First-principles data

* a single Fe adatom on bare GaN(10-10): transition-state theory on rev-vdW-DF2 with r2SCAN+rVV10's prefactor (remark: the same calculation in r2SCAN+rVV10 missed its lab check on barriers; the adatom is metastable, as it's lower once it enters or rearranges the surface) rate per path of hopping in the easiest direction (25 °C) 3.9e+07 s⁻¹, rate per path of hopping in the easiest direction (100 °C) 3.7e+08 s⁻¹, rate per path of hopping in the easiest direction (250 °C) 4.7e+09 s⁻¹, rate per path of hopping in the easiest direction (400 °C) 2e+10 s⁻¹
* (Y,Gd):ZrO2, tetragonal P42/nmc, 3.12% Y plus 3.12% Gd cation-site substitution with compensating vacancies on 1.56% of O sites, σ = 0, single SQS configuration, Zr30YGdO63: HSE06 (remark: not checked against measurements; 4f levels left out) computed band gap (counting any defect levels) 5.68 eV
* wurtzite AlN with silicon substituted on 6.25% of cation sites and a compensating cation-vacancy concentration of 2.08% of cation sites, Al44Si3N48 SQS (one configuration), (0001) film strained biaxially by 0%, homogeneous +P to -P or reverse switching through the layered hexagonal structure: r2SCAN+rVV10 (remark: this method missed its lab check; real films switch at far lower fields) intrinsic coercive field from the path's steepest slope (forward) 37.4 MV/cm, intrinsic coercive field from the path's steepest slope (backward) 37.4 MV/cm
* alpha-Al2O3 in R-3c, Ca on Al's site next to Zr on Al's site, charge +1, spin 1/2, about C1 symmetry, nucleus: Al with 6 O at 1.85 to 1.98 Å, 1.87 Å from the atom with the most spin: PBEsol on HSE06 geometries net spin on the atom (in its Voronoi cell) -0.003 electrons
* ordered Hf0.5Zr0.5O2 in Pc, Sr-for-Hf substitution, polar orthorhombic phase, Hf and Zr in alternate (001) planes, charge -1, spin 1/2, about C1 symmetry, nucleus: Sr with 8 O at 2.32 to 3.06 Å, part of the defect, 2.34 Å from the atom with the most spin: DD-PBE0 on HSE06 geometries (remark: this charge is never the stable one) quadrupole coupling eQVzz/h of ⁸⁷Sr -56.8 MHz, net spin on the atom (in its Voronoi cell) 0.021 electrons
* O diffusion in bulk Ir: RPBE (remark: the same calculation in r2SCAN missed its lab check) migration barrier of the interstitial O 2.21 eV
* polar o-Hf0.5Zr0.5O2 with 3.12% of the cations replaced by Sr and 1.56% of the O sites left vacant as compensation, Zr16Hf15SrO63 SQS (one configuration), (111) film strained biaxially by +1%, collective polarization reversal with role reversal of polar and spacer layers: LDA (remark: the same calculation in r2SCAN+rVV10 missed its lab check; real films switch at far lower fields) intrinsic coercive field from the path's steepest slope (forward) 9.6 MV/cm, intrinsic coercive field from the path's steepest slope (backward) 9.5 MV/cm
* Ta2O5 (amorphous), one Ne atom, at one cell's bottleneck, in a ring of 5 Ta and 5 O atoms, centred 1.5 Å from the nearest atom of the undisturbed glass, closest contact Ne to O 2.29 Å, at the transition state: r2SCAN+rVV10 (remark: a learned potential made the glass; the top is approximate, as no saddle converged) harmonic wavenumber of the guest with the glass held still (highest mode) 340 cm-1, harmonic wavenumber of the guest with the glass held still (2nd highest mode) 230 cm-1
* gas-phase ion-pair formation e⁻ + Co(acac)(C2H4) → Co(acac)⁻ + C2H4⁺ + e⁻, acac: acetylacetonato: B2GP-PLYP-D3(BJ)//ωB97X-D3(BJ) (remark: not checked against measurements; spin-contaminated) thermochemical threshold energy at 0 K 11.44 eV
* monoclinic hafnia in P21/c, Ca-for-Hf substitution, charge -1, spin 1/2, about C1 symmetry, nucleus: O with 2 Hf at 1.96 to 2.04 Å and 1 Ca at 2.20 Å, 2.93 Å from the atom with the most spin: r2SCAN on HSE06 geometries (remark: this charge is never the stable one) quadrupole coupling eQVzz/h of ¹⁷O 1.74 MHz, net spin on the atom (in its Voronoi cell) 0.029 electrons
* Me-amd adsorbed on Al-terminated Ni2Al3(10-11), Me-amd: N,N'-dimethylacetamidinate: rev-vdW-DF2 net Bader charge on the adsorbate -0.98 e, work function change on adsorption (one adsorbate per 1.21 nm²) -0.88 eV, highest harmonic wavenumber of the adsorbate 3078 cm-1
* cubic gallium phosphide, Mg–O complex (Mg_Ga–O_P), charge -2, Cs symmetry, local vibrational mode: the 2nd highest of 4, shared by the defect's O and Mg: r²SCAN harmonic wavenumber 504 cm-1, harmonic wavenumber (64-site cell, one k-point) 503 cm-1, harmonic wavenumber (¹⁸O in place of ¹⁶O at the defect's O) 484 cm-1, harmonic wavenumber (²⁶Mg in place of ²⁴Mg at the defect's Mg) 500 cm-1
* a-In-Zn-O (cation ratio In:Zn = 1:1), O atom (neighbours Zn at 1.99 Å (which has 4 O), In at 2.13 Å (5 O), In at 2.14 Å (5 O), In at 2.15 Å (5 O); 2.81 Å from the defect) at an O vacancy (charge +2; the missing O was bonded to 3 In and 1 Zn; nearest metals In at 2.0 Å, Zn at 2.2 Å, In at 2.4 Å, In at 2.5 Å and In at 3.5 Å), broadened by 1 eV, energy scale aligned to the experimental peak of ZnO: LAK with a full core hole on r2SCAN geometries (remark: not checked against measurements; a learned potential made the glass) peak cross-section of the O K-edge absorption (1st of 2 peaks) 0.99 Mb, peak cross-section of the O K-edge absorption (2nd of 2 peaks) 1.01 Mb
* amorphous InGaZnO4 quenched at 3 K/ps, hydroxyl's O at interstitial H (charge -1; with two electrons trapped on metals): LAK ΔSCF on r2SCAN geometries (remark: a learned potential made the glass; some sites may ionize in a larger cell; some sites aren't minima in HSE06; most sites include a lasting rearrangement of the glass; most sites are probably less stable than at charge +1) scatter (1σ) of the core-level O 1s binding-energy shift (over 33 sites) 0.56 eV
* pristine (010) facet of Pnma NiSi (smallest lattice constant b), N atom (bonded to 2 C and Hf, and to Si of the surface; one of 2 alike) of intact adsorbed Hf(NMe2)4, adsorbed at a surface density of 0.44 × 10¹⁴ per cm²: r2SCAN ΔSCF on r2SCAN+rVV10 geometries (remark: not checked against measurements; the thin slab distorts; the surface is metastable, as it has a lower form; partly dissociated, with a bond stretched by over 18%) core-level N 1s binding-energy shift (relative to N bonded to 2 C and Hf in gaseous Hf(NMe2)4, after adding the adsorbate-free surface's work function) 0.81 eV, initial-state part of the N 1s shift (relative to N bonded to 2 C and Hf in gaseous Hf(NMe2)4, after adding the adsorbate-free surface's work function) 2.86 eV, final-state (screening) part of the N 1s shift (relative to N bonded to 2 C and Hf in gaseous Hf(NMe2)4, after adding the adsorbate-free surface's work function) -2.05 eV
* reaction in water of the HF2⁻ anion with the silicon nitride model compound SiF3-N(SiH3)2 to break the Si–N bond, no added explicit waters, c(etchant) = 1 mol dm⁻³, via an associative pathway: PBE0-D3(BJ)/SMD//B3LYP-D4 (remark: this method missed its lab check; no saddle was found, so a constrained structure stands in for it; in ωB97M-V/SMD it lies below a neighboring minimum, so is no barrier from that side; with so few waters the separated reactants lie too high, so the etchant seems too reactive) Gibbs energy of the first transition state relative to the separated reactants (Si-F forms, 25 °C) 29.0 kJ/mol
* a-Ga-Zn-O (cation ratio Ga:Zn = 2:1), O atom (bonded to 3 Ga at 1.86 to 1.92 Å), no defects, quench #8: r²SCAN (remark: such values missed their lab check; a learned potential made the glass) quadrupole coupling C_Q of ¹⁷O 6.27 MHz, field-gradient asymmetry η 0.05
* cubic germanium in Fd-3m, Ti on Ge's site at the 30° Shockley partial, Burgers vector 1/6⟨112⟩, line along ⟨110⟩, glide plane (111), core structure: glide set, with its core atoms paired along the line, one defect per 16.1 Å of line: HSE06 on r2SCAN geometries (remark: not checked against measurements; an electronic state is unsure) most stable charge state (at the core, Fermi level at mid-gap) 0.00 e, most stable charge state (in the bulk, Fermi level at mid-gap) -1 e, transition level above the bulk valence band (0/-1, in the bulk) 0.38 eV
* reaction Sc(N(CH3)2)3* → Sc(N(CH3)2)2* + N(CH3)2* on Al/Sc-terminated Al3Sc(111) precovered with 3.4 CH3CH(CH2)CH3 per nm², surface cell area 2.03 nm²: rev-vdW-DF2 (remark: this method missed its lab check on clean surfaces' barriers; the saddle has no imaginary mode on a rigid slab) activation barrier from the adsorbed reactant 1.42 eV, energy of the transition state relative to the gas-phase reactant 0.61 eV
* first transition state in the aqueous cleavage of the In-O bond of In(OH)2(H2O)-OGa(OH)2(H2O) (a cluster model of an oxide of In, Ga, Zn or Sn, such as IGZO or ITO) by oxalic acid, 3 further explicit waters, etchant at 1 mol/L, a path on which the metal first binds the new group; at this point: In-O forms and H transfer: ωB97M-V/SMD//B3LYP-D4 In-O Wiberg bond order (bond to the leaving group) 0.45, intrinsic atomic orbital charge on the central In 1.70 e, intrinsic atomic orbital charge on the leaving O -0.86 e, In-O Wiberg bond order (forming bond) 0.09
* N dangling bond (backed by two Al and one Ga) near the interface of Si3N4 on the polar faces of Al0.25Ga0.75N, 0.8 Å into the Al0.25Ga0.75N from interface 2, the N face, (000-1), of Al0.25Ga0.75N against Si3N4, total charge 0, reaction: N-H → bare N + H on a nearby anion: HSE06 (remark: one path at one site in one model; not checked against measurements) forward barrier 0.88 eV, reverse barrier 0.81 eV, reaction energy (final less initial state) 0.07 eV
* surface reaction MoO2Cl2* + SiCl3* ⟶ MoO2Cl* + SiCl4* on the Si-terminated Mo5Si3(110) slab: harmonic transition-state theory on RPBE//rev-vdW-DF2 log10 of the forward rate constant in s⁻¹ (200 °C, per site at unit coverages) -0.8, log10 of the forward rate constant in s⁻¹ (300 °C, per site at unit coverages) 1.6, log10 of the forward rate constant in s⁻¹ (400 °C, per site at unit coverages) 3.4, log10 of the backward rate constant in s⁻¹ (300 °C, per site at unit coverages) 0.7
* amorphous Ga2O3, O atom (bonded to 3 Ga; 3.68 Å from the defect) at interstitial H (charge -1; as H on metal; nearest metals Ga at 1.6 Å, Ga at 2.0 Å, Ga at 2.7 Å, Ga at 2.9 Å and Ga at 2.9 Å): r²SCAN (remark: such values missed their lab check; a learned potential made the glass; usually not the lowest form at this charge) quadrupole coupling C_Q of ¹⁷O 5.96 MHz, field-gradient asymmetry η 0.36
* regular Si-Ge bond near the interface of SiO2 on Ge(001), 0.2 Å into the amorphous SiO2 from interface 2, total charge +1, reaction: Si-H-Ge → Si-Ge + H on a nearby anion: r²SCAN (remark: one path at one site in one model; an end point may not be fully relaxed; more than one step, with one saddle converged; the path dips below its end; the products have a lower arrangement; not checked against measurements) reverse barrier 0.64 eV
* zinc-blende CdTe in F-43m, Ru on Cd's site, net spin 4 μB at charge 0 and 3 μB at charge -1: DD-r2SCAN transition level above valence band (0/-1) 1.28 eV, transition level below conduction band (0/-1) 0.52 eV
* amorphous oxide with a metal composition of In:Ga:Zn = 4:1:1, In atom (bonded to 5 O; 2.43 Å from the defect) at interstitial H (charge -1; as a hydroxyl; nearest metals In at 2.4 Å, Ga at 2.5 Å, In at 2.5 Å, In at 2.6 Å and Zn at 2.7 Å): HSE06 on r2SCAN geometries (remark: such values missed their lab check, which had only other elements; a learned potential made the glass; it may ionize in a larger cell; metals trap two of the electrons, and in HSE06 such forms are almost never as stable as charge +1; includes a lasting rearrangement of the glass) quadrupole coupling C_Q of ¹¹⁵In -184 MHz
* cubic ordered Mg0.125Zn0.875Se in F-43m, Hf-for-Mg substitution, ordered alloy: r²SCAN Bader charge of the Hf atom (defect charge +2) 2.06 e
* V/AlN(10-10) (single adatom, bare surface): r2SCAN+rVV10 distance to the nearest N atom (at the easiest hop's saddle) 2.01 Å, height above the clean surface's outermost atom (at the easiest hop's saddle) 1.82 Å, Bader charge (at the easiest hop's saddle) 0.50 e, magnitude of its Hirshfeld spin moment (at the easiest hop's saddle) 3.04 μB
* β-silicon nitride in P63/m, B–vacancy complex (B_Si–V_N), N site type: 3 × Si at mean 1.73 Å, spin polarization 1 μB at q = -1 and 0 μB at q = -2: HSE06 (remark: one charge is never the lowest (negative U); the pair isn't bound at some charges; one vibration describes it poorly; such values missed their lab check) Huang Rhys factor (charge -1, from the geometry of charge -2) 42, effective phonon energy (charge -1, along the -1/-2 configuration coordinate) 42 meV, Huang Rhys factor (charge -2, from the geometry of charge -1) 33, effective phonon energy (charge -2, along the -1/-2 configuration coordinate) 50 meV, emission width at 0 K (hole capture at charge -2) 0.56 eV
* a-In-Zn-O (cation ratio In:Zn = 2:1), In atom (bonded to 5 O and 1 H; to 6 O without the defect; 1.95 Å from the defect) at an O vacancy holding one H (charge +1; as H on metal; the missing O was bonded to 3 In; nearest metals In at 2.1 Å, In at 2.2 Å, In at 2.5 Å, Zn at 3.1 Å and Zn at 3.1 Å): r²SCAN (remark: such values missed their lab check, which had only other elements; a learned potential made the glass) quadrupole coupling C_Q of ¹¹⁵In -251 MHz, field-gradient asymmetry η 0.50
* bare RuAl(110), ordered monolayer of the phosphonic acid C2H7O3P (R-PO(OH)2 → RPO3H* + ½ H2, R = ethyl): r2SCAN+rVV10 on rev-vdW-DF2 geometries (remark: not checked against measurements; r2SCAN+rVV10's magnetism here may be an artefact; a small difference, which magnifies errors) reaction energy per added molecule (on going from 3.19 to 3.99 per nm², negative if favourable) -2.3 eV
* the aqueous oxidation of the Si-Ge bond of Si(OH)3-Ge(SiH3)3 (a cluster model of SiGe) by H2O2, 3 further explicit waters, etchant at 1 mol/L, multistep oxidation: ωB97M-V/C-PCM//B3LYP-D4 (remark: this method missed its lab check) Gibbs energy of the reactant complex relative to the separated reactants (25 °C) 19.0 kJ/mol, Gibbs energy of the intermediate relative to the separated reactants (adduct, 25 °C) 74.8 kJ/mol, Gibbs energy of the second transition state relative to the separated reactants (Ge-O forms, Si-Ge breaks, O-O breaks and 2 H transfers, 25 °C) 86.7 kJ/mol, Gibbs energy of the product complex relative to the separated reactants (25 °C) -431.8 kJ/mol